Computed values

## In2Zn2O5 (P-3m1, no. 164)
AM05 results
electron effective mass: 0.19 mₑ